First-principles data

At the DFT-r2SCAN level, H as an interstitial at the interface of NiSi(100) on Si(111) (1.3×10¹⁴ per cm²) (remark: the contact is strongly strained; an idealized interface; this method failed its lab check) shows an energy relative to the main interface site (as an interstitial, in the interior of Si) of 1.26 eV, an energy relative to the main interface site (as an interstitial, in the interface) of 0.00 eV, an energy relative to the main interface site (in place of Si, in the second atomic layer of Si) of -0.07 eV and an energy relative to the main interface site (as an interstitial, in the interior of NiSi) of 0.54 eV. According to DFT-r2SCAN, MgB2/Si (111) has an interface energy of 1.38 J/m².